Computed values

SevenNet-0 (machine-learned potential) gives In on the Pb site (InPb) in a sheet of PbSb$_2$Te$_4$ (1 in 4) a substitutional energy of 0.08 eV.